Calculated properties

Compound; Case; Method; Remark; Result
rhombohedral LaAlO3; N on the O site neighboring a H interstitial, charge 0, atom: N with 1 H at 1.01 Å, 2 Al at 1.96 Å and 4 La at 2.49 to 3.00 Å, part of the defect; DFT (r2SCAN); -; Bader charge of N (ground state) -1.78 e
GaN; Pb on the Ga site, charge -1, atom: N with 3 Ga at 1.89 Å and 1 Pb at 2.41 Å, 2.4 Å from the defect; DFT (r2SCAN); -; "Bader charge of N (ground state) -1.62 e; change in the Bader charge of N (from the perfect crystal) -0.01 e"
trimethylsilylated α-cristobalite SiO2(101) (2.4 OSiMe3/nm², 2.4 OH/nm²); "N atom (in NH; bonded to H, and to C and Si of the surface; accepting an H bond from O, donating an H bond to O) of reacted NH (turned into CH4N (with CH3 from the slab, on Si)), coverage 0.61 per nm²"; r²SCAN on r²SCAN+rVV10 geometries; "one of several forms of this termination; other products may be lower"; "Bader charge of N (ground state) -1.56 e; Bader charge of N (with the core hole, counting its charge) -1.34 e; adsorbate's gain of Bader electrons with the core hole (which overstates the charge transfer) 0.55"
AlN; Sc on the Al site neighboring an Al vacancy, charge -3, atom: N with 3 Al at 1.78 to 2.32 Å and 1 Sc at 1.94 Å, 1.9 Å from the defect; DFT (r2SCAN); -; "Bader charge of N (ground state) -2.15 e; change in the Bader charge of N (from the perfect crystal) 0.25 e"
a-InGaZnO4 (6.9 OH/nm²); "N atom (in C8H20N2OTa; bonded to 2 C and Ta) of the adsorbed product of the step O-Ta(NtBu)(NEt2)2* + H2O → O-Ta(NtBu)(NEt2)(OH)* + HNEt2 (earlier: Ta(NtBu)(NEt2)3 binds at O-H and loses NEt2 as HNEt2), coverage 0.86 per nm²"; r²SCAN on r²SCAN+rVV10 geometries; "one small patch, and a learned potential made the glass; the surface is metastable, as it has a lower form; the product may have lower forms"; "Bader charge of N (ground state) -1.23 e; Bader charge of N (with the core hole, counting its charge) -1.17 e; adsorbate's gain of Bader electrons with the core hole (which overstates the charge transfer) 0.20"
pristine MgO (100) facet; N atom (bonded to 2 C and Zr) of intact adsorbed Zr(NMe2)4, coverage 0.71 per nm²; r²SCAN on r²SCAN+rVV10 geometries; -; "Bader charge of N (ground state) -1.25 e; Bader charge of N (with the core hole, counting its charge) -1.21 e; adsorbate's gain of Bader electrons with the core hole (which overstates the charge transfer) 0.15"
pristine Cu(111); N atom (bonded to 2 H and C, and to Cu of the surface) of intact adsorbed tBuNH2, coverage 1.14 per nm²; r²SCAN on r²SCAN+rVV10 geometries; -; "Bader charge of N (ground state) -1.17 e; Bader charge of N (with the core hole, counting its charge) -1.26 e; adsorbate's gain of Bader electrons with the core hole (which overstates the charge transfer) 0.44"
bare Pt(111); N atom (bonded to 2 C and Si, and to Pt of the surface) of intact adsorbed SiMe3(NMe2), coverage 0.94 per nm²; r²SCAN on r²SCAN+rVV10 geometries; -; "Bader charge of N (ground state) -1.33 e; Bader charge of N (with the core hole, counting its charge) -1.26 e; adsorbate's gain of Bader electrons with the core hole (which overstates the charge transfer) 0.49"
pristine TiN (100) facet; "surface N atom (bonded to 5 Ti, and to Mg of the adsorbate; 0.1 Å above the adsorbate-free surface's top heavy atom) beside intact adsorbed MgCp2, coverage 0.86 per nm²"; r²SCAN on r²SCAN+rVV10 geometries; partly dissociated, with a bond stretched by over 18%; "Bader charge of N (ground state) -1.98 e; Bader charge of N (with the core hole, counting its charge) -1.62 e"
fluorinated monoclinic HfO2(001), with 7.6 bridging F per nm²; "N atom (bonded to 2 C and Hf, and to Hf of the surface; one of 2 alike) of intact adsorbed HfCp(NMe2)3, coverage 0.95 per nm²"; r²SCAN on r²SCAN+rVV10 geometries; "one of several forms of this termination; the surface is metastable, as it has a lower form"; "Bader charge of N (ground state) -1.29 e; Bader charge of N (with the core hole, counting its charge) -1.20 e; adsorbate's gain of Bader electrons with the core hole (which overstates the charge transfer) 0.23; range of the initial-state N 1s shifts over the like atoms (highest less lowest) 0.16 eV"
sinoite (Si2N2O); C on the N site neighboring a N-on-O antisite, charge +2; DFT (r2SCAN); -; "Bader charge of N (one atom 3.0 Å from the defect's centre) -2.31 e; Bader charge of N (one atom 3.3 Å from the defect's centre) -2.28 e; Bader charge of N (mean over 2 atoms 3.4 Å from the defect's centre) -2.27 e; Bader charge of Si (one atom 3.4 Å from the defect's centre) 2.99 e; Bader charge of Si (one atom 3.6 Å from the defect's centre) 3.13 e; Bader charge of N (one atom 3.6 Å from the defect's centre) -2.29 e"
amorphous Al2O3 with 7.2 OH per nm²; N atom (bonded to C and W) of intact adsorbed W(NtBu)2(NMe2)2, coverage 0.45 per nm²; r²SCAN on r²SCAN+rVV10 geometries; "one small patch, and a learned potential made the glass; the surface is metastable, as it has a lower form; at best metastable, as a reacted form is lower"; "Bader charge of N (ground state) -1.14 e; Bader charge of N (with the core hole, counting its charge) -1.06 e; adsorbate's gain of Bader electrons with the core hole (which overstates the charge transfer) 0.12"